[optB88-vdW//rev-vdW-DF2] Mo(NH3)F6* → Mo(NH2)(HF)F5* on the Mo/N-terminated β-Mo2N(001) surface (remark: the same calculation in rev-vdW-DF2 missed its lab check; the program warned about an electronic state; only an estimate, as no saddle converged): activation barrier from the adsorbed reactant = 1.72 eV
[r2SCAN+rVV10//rev-vdW-DF2] the reaction N2* → 2 N* on Mo(110) precovered with 10.7 F per nm², 1.12 nm² cell (remark: the same calculation in rev-vdW-DF2 missed its lab check on clean surfaces' barriers; the layer rearranges into a higher form than its reference, and a lower one may exist; the layer has a lower arrangement that the search missed): activation barrier from the adsorbed reactant = 0.87 eV, reverse activation barrier from the separately adsorbed products = 2.82 eV
[rev-vdW-DF2] the reaction CH3CH2CHCH2* → CH3CHCHCH2* + H* on Ru(0001) (remark: this method missed its lab check): activation barrier from the adsorbed reactant = 0.36 eV, energy of the transition state relative to the gas-phase reactant = -1.23 eV
[rev-vdW-DF2] bond scission in SiBr2* yielding SiBr* + Br* on TiSi2(111) (Strukturbericht C54, Si-terminated, 17.6 preadsorbed Si* per nm²), 1.36 nm² cell (remark: this method missed its lab check on clean surfaces' barriers; the surface itself rearranges; the layer rearranges into a lower form than its reference; the layer has a lower arrangement that the search missed; the barrier may be far too high, as the path may not begin at the reactant's lowest pose; the search may have missed a lower arrangement of the layer): activation barrier from the adsorbed reactant = 0.52 eV, reverse activation barrier from the separately adsorbed products = 0.92 eV
[r2SCAN+rVV10//rev-vdW-DF2] reaction (Cp)* → CHCHCHCHCH* on N/Ti-terminated TiN(100) (remark: the same calculation in rev-vdW-DF2 missed its lab check): activation barrier from the adsorbed reactant = 2.42 eV
[optB88-vdW//rev-vdW-DF2] the reaction SiHN(C(CH3)(NCH3))(CH3)* → Me-amd* + SiH* on Ni-terminated δ-Ni2Si(100) (axes b < a < c), Me-amd: N,N'-dimethylacetamidinate (remark: the same calculation in rev-vdW-DF2 missed its lab check): activation barrier from the adsorbed reactant = 0.65 eV
[RPBE//rev-vdW-DF2] reaction RhCp(CO)* → Rh(CO)* + (Cp)* on Al/Rh-terminated RhAl(110): activation barrier from the adsorbed reactant = 1.07 eV
[rev-vdW-DF2] CH3C(CH3)O* dissociation to CH3C(CH2)O* + H* at the (111) surface of copper (remark: this method missed its lab check): activation barrier from the adsorbed reactant = 0.99 eV, energy of the transition state relative to the gas-phase reactant = 0.54 eV
[rev-vdW-DF2] reaction SiC* → C* + Si* on Si-terminated MnP-type RhSi(011) (axes b < a < c) (remark: this method missed its lab check; the surface itself rearranges): activation barrier from the adsorbed reactant = 0.34 eV
[optB88-vdW//rev-vdW-DF2] reaction Cu(hfac)(vtms)* → Cu(vtms)* + hfac* on Al-terminated θ-CuAl2(001) precovered with 5.5 CH3 per nm², 1.83 nm² cell, hfac: hexafluoroacetylacetonate, vtms: vinyltrimethylsilane, SiC5H12 (remark: the same calculation in rev-vdW-DF2 missed its lab check on clean surfaces' barriers; the surface itself rearranges; the layer rearranges into a higher form than its reference, and a lower one may exist; it may split as it lands): activation barrier from the adsorbed reactant = 0.25 eV
[r2SCAN+rVV10//rev-vdW-DF2] reaction Al(iPr-amd)(C2H5)* → Al(iPr-amd)* + C2H5* on Al/Co-terminated CoAl(110), iPr-amd: N,N'-diisopropylacetamidinate (remark: the same calculation in rev-vdW-DF2 missed its lab check; the slab's lower magnetic state isn't used; the top lies below the separated reactants or products): activation barrier from the adsorbed reactant = -0.08 eV
[RPBE//rev-vdW-DF2] dissociation of adsorbed NH into H and N adatoms on Si-terminated PtSi(011) (lattice constants b < a < c) (remark: the surface itself rearranges): activation barrier from the adsorbed reactant = 1.99 eV
[optB88-vdW//rev-vdW-DF2] loss of one H atom from adsorbed CH3CH(CH3)OH to the Rh(111) surface, leaving CH3CH(CH3)O* and H*, at a CO precoverage of 9.9 per nm², 1.01 nm² cell (remark: the same calculation in rev-vdW-DF2 missed its lab check on clean surfaces' barriers): activation barrier from the adsorbed reactant = 1.44 eV, energy of the transition state relative to the gas-phase reactant = 0.55 eV, energy of the transition state less that on the clean surface, both relative to the gas = 0.61 eV
[r2SCAN+rVV10//rev-vdW-DF2] SiFI2_ads → SiFI_ads + I_ads on silicon-terminated tetragonal MoSi2(112) (remark: the same calculation in rev-vdW-DF2 missed its lab check): activation barrier from the adsorbed reactant = 0.05 eV
[RPBE//rev-vdW-DF2] CH3I* dissociation to CH3* + I* at the (111) surface of iridium: activation barrier from the adsorbed reactant = 0.73 eV, energy of the transition state relative to the gas-phase reactant = 0.46 eV
[rev-vdW-DF2] CH3CC* → CH2CC* + H* on Ru/Si-terminated RuSi(110) with the CsCl structure (remark: this method missed its lab check): activation barrier from the adsorbed reactant = 1.27 eV
[r2SCAN+rVV10//rev-vdW-DF2] *SiH2F → *SiHF + *H on NbSi2(10-12) (Si-terminated) (remark: the same calculation in rev-vdW-DF2 missed its lab check; further bonds break past the saddle): activation barrier from the adsorbed reactant = 0.14 eV
[rev-vdW-DF2] reaction Al(CH3CH(CH3)O)(N(CH3)2)2* → Al(N(CH3)2)2* + CH3CH(CH3)O* on Al-terminated Al3Ti(110) (remark: this method missed its lab check): activation barrier from the adsorbed reactant = 0.68 eV, energy of the transition state relative to the gas-phase reactant = -2.34 eV
[r2SCAN+rVV10//rev-vdW-DF2] Si2H6* dissociation to SiH3SiH2* and H* on the Ni/Si-terminated NiSi(111) surface with 2.6 preadsorbed Si atoms per nm², 1.16 nm² cell (remark: the same calculation in rev-vdW-DF2 missed its lab check on clean surfaces' barriers): activation barrier from the adsorbed reactant = 0.23 eV, reverse activation barrier from the separately adsorbed products = 1.19 eV, energy of the transition state relative to the gas-phase reactant = -0.14 eV
[rev-vdW-DF2] reaction Ta((CH3)3CN)(N(CH3)2)2(NH2)* → Ta((CH3)3CN)(HN(CH3)2)(N(CH3)2)(NH)* on N-terminated ε-TaN(10-11) (remark: this method missed its lab check): activation barrier from the adsorbed reactant = 0.84 eV
[rev-vdW-DF2] reaction Al(C2H5)2(EtCp)* → Al(C2H5)2* + (EtCp)* on Al/Ni-terminated NiAl(110) (remark: this method missed its lab check; a bond is so stretched that an adsorbate may be little more than its pieces; only an estimate, as no saddle converged): activation barrier from the adsorbed reactant = 0.39 eV
[RPBE//rev-vdW-DF2] reaction cyclo[CH(SiCl3)CHCHCHCH]* → cyclo[CH(SiCl2)CHCHCHCH]* + Cl* on Si-terminated TiSi(210) (axes b < c < a) (remark: the reactant is unbound in this method, so this means little): activation barrier from the adsorbed reactant = 1.30 eV
[RPBE//rev-vdW-DF2] reaction Al(CH3CH(CH2)CH3)* → Al* + CH3CH(CH2)CH3* on Al/Sc-terminated Al3Sc(111) precovered with 13.8 Al per nm², 1.16 nm² cell: activation barrier from the adsorbed reactant = 0.96 eV, reverse activation barrier from the separately adsorbed products = 0.33 eV, energy of the transition state less that on the clean surface, both relative to the gas = -0.15 eV